Calculations on interstitial H near the interface of amorphous HfO2 on amorphous Al2O3 (0.3 Å into the amorphous Al2O3 from interface 2, bonded to 1 O at charge +1, bonded to 2 Hf at charge -1, Fermi level at the VBM of amorphous HfO2, against H2 molecules) with HISS (remark: one site in one model; its depth differs with its charge; not checked against measurements) yield a formation energy, charge state +1 of -3.34 eV.
Calculations on the reaction Ti(CH3CH(CH3)O)3(NH)* + H* → Ti(CH3CH(CH3)O)2(NH)* + CH3CH(CH3)OH* on N/Ti-terminated TiN(100) with rev-vdW-DF2 (remark: the saddle is only one stage's, and another may be higher; DFT didn't follow the whole path) yield a Ti-O separation at the saddle point for the dissociating bond of 3.71 Å, an O–H distance in the transition state, forming bond of 0.99 Å, a magnitude of the TS imaginary frequency with the slab atoms held fixed of 44 cm⁻¹, a transition-state net Bader charge of the adsorbate of -0.59 e and a ZPE difference between transition state and initial state of 0.16 eV.
With r2SCAN+rVV10, we obtain for a lone molybdenum adatom at a close-packed step on Mo(110) whose edge has titanium in every second site (remark: this method missed its lab check on barriers; the adatom is metastable, as it's lower once it enters or rearranges the surface; the slab's magnetism may be an artefact; the added element's arrangement is assumed) a migration barrier along the step bottom, by hopping of 0.731 eV.
With transition-state theory on ωB97M-V//r2SCAN+rVV10, we obtain for the reaction [C4H9O3P]H* + MoO2Cl2 → [C4H9O3P]MoO2Cl* + HCl at a full inhibitor layer of butylphosphonic acid (bound by BuPO3H2 + OH* → PC4H10O3* + H2O; 5.4 per nm²), less one molecule per cell, on a-Al2O3 with a surface OH coverage of 7.2 per nm² (A = 1.11 nm², P = 10 Pa) (remark: not checked against measurements; no saddle was found; one patch of a glass that a learned potential made; the products lie above the transition state; the reference layer relaxed to a lower form; the slab has a lower form; with estimated vibrations) a log10 of the probability of reaction per gas-surface collision at 400 °C of -1.9.
With PBEsol on r2SCAN+rVV10 geometries, we obtain for TiO2 in its rutile form ((100) film clamped to the lattice of RuO2, space group Pnn2, the ideal rutile cell's axes) (remark: not checked against measurements) an average Born effective charge of Ti along the a axis of 6.43 e, a ⟨Z*bb⟩ of Ti of 6.23 e, an average c-axis Born charge of titanium of 6.66 e, an average Born effective charge of O along the a axis of -3.21 e, a ⟨Z*bb⟩ of O of -3.12 e and an average c-axis Born charge of oxygen of -3.33 e.
Calculations on the gas-phase reaction SiMe4 + HF → SiMe3F + CH4 with ωB97M(2)//PBE0-D3(BJ) yield a 298 K reaction enthalpy of -152.4 kJ/mol.
Calculations on Cr on Ti's site in TiSi2 (space group Fddd) (with a the shortest axis and c the longest) with PBEsol + defect scattering theory (remark: not checked against measurements) yield an average residual resistivity per at.% over crystal directions, dilute limit of 8.97 μΩ cm per at.%.
Calculations on the reaction Hf(MeCp)2Me(OMe) → Hf(MeCp)2(OMe)* + Me* (Hf(MeCp)2Me(OMe) = methoxo(methyl)bis(methylcyclopentadienyl)hafnium) at a full inhibitor layer of 3-hexyne (bound by hexyne → C6H9* + ½ H2; 2.7 per nm²) on pristine Cu(111) (surface cell area 1.48 nm²) with r2SCAN+rVV10 (remark: not checked against measurements; a product has no bond to the surface, and might desorb; the inhibitors move aside, over an unknown barrier) yield an adsorbed-product state energy with respect to the isolated reactants of 0.70 eV.
With HSE06 on r2SCAN geometries, we obtain for an O atom (bonded to 2 In and 1 Ga; 3.12 Å from the defect) at an O vacancy holding one H (charge -1; as H on metal; the missing O was bonded to 1 Ga and 2 Zn; nearest metals Ga at 1.8 Å, Zn at 2.0 Å, Zn at 2.7 Å, Ga at 3.0 Å and Ga at 3.3 Å) in a-InGaZnO4 model prepared by cooling at 3 K/ps (remark: such values missed their lab check; a learned potential made the glass; metals trap two of the electrons, and in HSE06 such forms are almost never as stable as charge +1; includes a lasting rearrangement of the glass) a C_Q(¹⁷O) of 4.73 MHz.
Calculations on the surface reaction Al(CH2CHCH2)Cl_ads → Al(CH2CHCH2)_ads + Cl_ads on IrAl(110), Al/Ir termination with harmonic transition-state theory on RPBE//rev-vdW-DF2 yield a log10(k1/s⁻¹), forward step, T = 200 °C of 2.4, a log10(k1/s⁻¹), forward step, T = 300 °C of 4.3, a log10(k1/s⁻¹), forward step, T = 400 °C of 5.6 and a log10 of the reverse reaction rate per site in s⁻¹ at unit coverages and 300 °C of 13.1.
Calculations on the gas-phase dissociation SnMe3 → SnMe2 + CH3 with ωB97M-V//ωB97X-D3(BJ) (remark: not checked against measurements) yield a bond dissociation energy (BDE) at 0 K of 1.67 eV.
Calculations on the reaction Rh(C2H4)2Cp(g) + 18 HCOOH(g) → Rh(s) + 27 CO(g) + 31/2 H2(g) + 9 H2O(g) with ωB97M-V with measured sublimation enthalpies (remark: this method missed its lab check) yield a heat of reaction at 298 K (ΔH) of 15.88 eV.
With LAK on r2SCAN geometries, we obtain for an O atom (neighbours Ga at 1.89 Å (which has 3 O), In at 2.22 Å (5 O), In at 2.27 Å (6 O), In at 2.36 Å (5 O); 2.65 Å from the defect) at an O vacancy (charge +1; the missing O was bonded to 3 In and 1 Ga; nearest metals Ga at 1.8 Å, In at 2.3 Å, In at 2.4 Å, In at 3.2 Å and In at 3.7 Å) in indium gallium oxide (amorphous, 3 In per 1 Ga) (remark: not checked against measurements; a learned potential made the glass; it may ionize in a larger cell; this form is never the stable one in HSE06) a ¹⁷O a_iso of -87.0 MHz, a ¹⁷O hyperfine coupling Axx (smallest-magnitude principal value) of -76.0 MHz, a principal value of A(¹⁷O) with the second-largest magnitude of -76.0 MHz and an oxygen-17 principal hyperfine parameter A of largest magnitude of -109 MHz.
Calculations on the P21/c monoclinic phase of ZrO2 with Gd dopants at 6.25% of cation sites and charge-neutralizing O vacancies at 1.56% of sites (epitaxially strained to the (111) plane of the polar phase at +3% biaxial strain, in its own lowest-energy orientation, single Zr30Gd2O63 SQS) with r2SCAN+rVV10 yield a mean net Bader charge of Gd of 2.20 e, a mean net Bader charge of Zr of 2.68 e and a mean net Bader charge of O of -1.34 e.
With rev-vdW-DF2 on r2SCAN+rVV10 geometries, we obtain for one H2 molecule in vitreous Ga2O3 (energetically preferred site in one glass model, centered 2.66 Å from the nearest atom of the unperturbed network, closest approach H–O at 2.35 Å) (remark: not checked against measurements; a learned potential made the glass; for the intact gas, which may also react with the glass) a solution energy E_sol (gas-phase reference, negative = bound) of -0.07 eV.
Calculations on HCl_ads + O_ads -> OH_ads + Cl_ads on TaSi2(10-12) (Si-terminated) with optB88-vdW//rev-vdW-DF2 (remark: not checked against measurements; the surface itself rearranges) yield a ΔEr (each adsorbed species calculated separately) of -0.59 eV.
Calculations on Be on B's site in zinc-blende BP (space group F-43m) with r²SCAN yield a net atomic charge of Be from Bader analysis, defect charge state 0 of 1.57 e and a net atomic charge of Be from Bader analysis, defect charge state -1 of 1.57 e.
Calculations on interstitial Cl in rutile MgF2 (space group P42/mnm) with r²SCAN (remark: the guest may have taken a host atom's site) yield a d_min(Cl–F), q = +3 of 1.78 Å and a d_min(Cl–F), q = +2 of 1.78 Å.
Calculations on the reaction SiCl2(g) + H* → SiHCl2* (insertion in a surface bond) at a surface Ge atom next to Ge on H-covered Si(001)-2×1 (2.36 nm² cell) with transition-state theory on r2SCAN+rVV10 (remark: not checked against measurements) yield a log10 r (r in s⁻¹ per free site), from the gas phase at 1 Torr and 400 °C of 1.4, a log10 r (r in s⁻¹ per free site), from the gas phase at 1 Torr and 600 °C of 1.5, a log10 r (r in s⁻¹ per free site), from the gas phase at 1 Torr and 800 °C of 1.6, a log10 r (r in s⁻¹ per free site), from the gas phase at 1 Torr and 1000 °C of 1.7, a log10 of the surface reaction rate constant in s⁻¹, starting from the adsorbed state, at 400 °C of 8.4 and a log10 of the surface reaction rate constant in s⁻¹, starting from the adsorbed state, at 600 °C of 9.4.
Calculations on the reaction AsH3(g) → AsH2* + H* (dissociative adsorption) at the two atoms of one dimer (bare As and bare As) on clean InAs(001)-β2(2×4) (dimer of the uppermost layer, lateral cell area of 2.96 nm²) with r2SCAN+rVV10 (remark: not checked against measurements) yield an adsorption energy before reaction (negative if bound) of -0.55 eV and a reaction energy with the separated reactants as the zero of energy, to the product of 0.05 eV.
With HSE06-D3(BJ)//r2SCAN+rVV10, we obtain for the reaction In (adatom) + Si (top layer) → In (top layer) + Si (adatom) (incorporation of an adatom) on clean Si(001)-2×1, strained by +3.0% in its plane (2.51 nm² cell) (remark: not checked against measurements; a bare dimer is flat rather than buckled in some state; its electronic state is in doubt; on this stretched face a flat dimer may be lower) a ΔE of incorporation (negative = energetically favorable) of 0.43 eV.
Calculations on gaseous ZrF4(NMe3) (name: tetrafluoro(trimethylamine)zirconium) with PBE0-D3(BJ)//ωB97X-D3(BJ) (remark: not checked against measurements; the ion is at best metastable) yield a vertical detachment energy of the anion of 0.88 eV.
With r2SCAN on r2SCAN+rVV10 geometries, we obtain for the reaction Si-O + HF → Si-F + H-O of one molecule with one Si-O bond in vitreous MgSiO3 (reaction at the bond whose TS lies lowest of those examined) (remark: barely checked against measurements; a learned potential made the glass; probably about 0.2 eV too low, to judge by coupled cluster on molecules; the search is unsure in glasses with a metal; the molecule may have easier ways to react; the attacked bond doesn't fully break; includes the molecule's move from another atom, where it may react more easily) a reaction barrier measured from the molecule's most stable state beside the bond of 0.79 eV.
Calculations on an O atom (of a hydroxyl; neighbours Zn at 2.07 Å (which has 4 O), Zn at 2.13 Å (4 O), Zn at 2.24 Å (4 O); H at 0.988 Å; 0.99 Å from the defect) at interstitial H (charge -1; as a hydroxyl; nearest metals Zn at 2.2 Å, Zn at 2.4 Å, Zn at 2.4 Å, Zn at 2.4 Å and Zn at 2.4 Å) in indium zinc oxide (amorphous, 1 In per 3 Zn) with HSE06 ΔSCF on r2SCAN geometries (remark: a learned potential made the glass; it may ionize in a larger cell; metals trap two of the electrons, and in HSE06 such forms are almost never as stable as charge +1; without the cell's charged background, about 0.2 eV higher per unit of positive charge) yield an O 1s binding energy relative to the average for oxygen in the defect-free film of 0.94 eV.
Calculations on the process NbBr2(g) + e⁻ → NbBr(g) + Br⁺(g) + 2e⁻ with CCSD(T)//ωB97X-D3(BJ) (remark: not checked against measurements) yield a thermochemical threshold Eth(0 K) of 16.12 eV.
Calculations on the wet-etch reaction in which HF in water breaks the Si-Si bond of silicon modeled as a Si(OH)3-SiH3 cluster (3 additional explicit water molecules, 1 M etchant, associative mechanism) with LC-ωPBE-D3(BJ)/SMD//B3LYP-D4 (remark: this method missed its lab check; the change with temperature is unreliable) yield a base-10 logarithm of the per-bond Eyring rate in s⁻¹ at 80 °C and an etchant concentration of 1 mol L⁻¹ of -2.1.
With r²SCAN, we obtain for an extra Mg atom in amorphous Ru37Ta37N26 (relaxed from the largest voids, mean over sites) (remark: a learned potential made the glass) a net atomic charge of Mg from Bader analysis, saddle point of the easiest hop of 1.65 e, a Bader atomic volume of Mg at the saddle point of the lowest-barrier jump of 5.0 Å^3, a Mg magmom at the transition state of the easiest hop of 0.0 μ_B and a d_min(Mg–X), X = any atom, at the lowest-energy-barrier saddle point of 2.03 Å.
Calculations on B on S's site in Ge4Se3S (space group P-1) (an ordered alloy) with r2SCAN+rVV10 with HSE06 band edges yield a zero-phonon line energy E_ZPL for capture of an electron by the defect with charge -1 of 0.75 eV, a Franck-Condon shift dFC for capture of an electron by a center of charge -1 of 0.19 eV, an avg. phonon energy (e⁻ capture at q = -1) of 25 meV, a lower bound on the HR factor for electron capture at charge -1 of 7.6, a classical barrier for electron capture by multiphonon emission at a center of charge -1 of 0.42 eV and a spectral width of the emission at room temperature (e⁻ capture, initial q = -1) of 0.24 eV.
With RPBE, we obtain for intact In–O bond near the amorphous Al2O3/amorphous In3GaZn2O8 interface (1.7 Å into the amorphous In3GaZn2O8 from interface 1, total charge 0, reaction: In-O + H2 → In-H + H-O) (remark: one path at one site in one model; may include a change elsewhere in the stack; the end is hardly a minimum; not checked against measurements) a reaction energy of 0.57 eV.
Calculations on gaseous PH2(SiMe3)⁺ (doublet, cation of: (trimethylsilyl)phosphine) with ωB97X-D3(BJ) yield a ZPE of 3.500 eV.
Calculations on a single Mo adatom on monolayer h-BN with transition-state theory on rev-vdW-DF2 (remark: the same calculation in r2SCAN+rVV10 missed its lab check on barriers; the prefactor is assumed, and may be tenfold off; only a scale, as the barrier is under 3 kT) yield a hopping rate per path in the easiest direction at 25 °C of 6e+12 s⁻¹, a hopping rate per path in the easiest direction at 100 °C of 7.5e+12 s⁻¹, a hopping rate per path in the easiest direction at 250 °C of 1.1e+13 s⁻¹ and a hopping rate per path in the easiest direction at 400 °C of 1.4e+13 s⁻¹.
With B2GP-PLYP-D3(BJ)//ωB97X-D3(BJ), we obtain for the gas-phase dissociative ionization e⁻ + CuCp(CNMe) → CuCp + CNMe⁺ + 2 e⁻ (CNMe: methyl isocyanide) (remark: not checked against measurements) a thermochemical threshold Eth(0 K) of 13.64 eV.